DFT results

With DFT-LDA, we obtain for copper germanate (C2/m) (remark: not the ground state; doubtful: it includes the strain energy of another functional's geometry) a formation energy of -1.4 eV per atom.